First-principles data

| formula | symmetry | case | functional | remark | result |
|---|---|---|---|---|---|
| NiCu2Al3 | P4/mmm | Co substituting for Cu, 1 in 8 | r2SCAN | - | energy of substitution -0.82 eV |
| Ca₃BPO₃ | P6₃/mmc, hexagonal | Al atom occupying a B lattice site (Al_B), on 1 of 6 sublattice sites | DSH | - | calculated widest DOS gap near the Fermi level EF 3.478 eV; calculated gap between the highest occupied and lowest unoccupied levels 3.478 eV |
| Y₈CSe₃S₄ | R3̄m, rhombohedral | neutral S vacancy defect (Vac_S) (site 2 of 2), vs. pure elements, 32 atoms/cell | MS0 | doubtful: it includes the strain energy of another functional's geometry | ΔEf 4.44 eV |
| NiPd₂Co₂ | R3m, rhombohedral | - | HSE06 | doubtful: it includes the strain energy of another functional's geometry | heat of formation -0.05 eV atom⁻¹ |
| Zn₂CuRh₃ (010) | Cmmm, orthorhombic | 18.9-Å-thick slab | WC | doubtful: it includes the strain energy of another functional's geometry | surface energy σ 2.18 J/m^2 |
| MoVAs₄ (010) | Cm, monoclinic | 4.9-Å-thick slab | HSE06 | doubtful: it includes the strain energy of another functional's geometry | surface energy σ 1.60 J/m^2 |
| Al₂Ta₃Zr₃C₄ | P3m1, trigonal | Zn atom occupying an Al lattice site (Zn_Al) (next to 6 Al, 3 Ta and 3 Zr), on 1 of 6 sublattice sites | HSE06 | - | energy of substitution 0.77 eV |
| Pt2Pd3 | I4/mmm | - | HSE06 | - | electronic DOS in a window of about ±0.4 eV centered on the Fermi energy 1.254 states/eV per atom |
| AgTi₂ | I4/mmm, tetragonal | Na atom occupying an Ag lattice site (Na_Ag), with 11.1% sodium | r2SCAN | - | electronic DOS in a window of about ±0.4 eV centered on the Fermi energy 0.788 states/eV per atom |
| MoHf₂Si₂ | P4/mbm, tetragonal | - | LDA | - | electronic DOS in a window of about ±0.4 eV centered on the Fermi energy 0.354 states/eV per atom |
| Ni₂PtCo₃ | I4₁/amd, tetragonal | - | PBEsol | without LO-TO splitting | ω_max(Γ) 274 cm^-1 |
| Ca₃PClIBr | Pmmm, orthorhombic | - | r²SCAN-L | - | V/N 29.2 Å³/atom |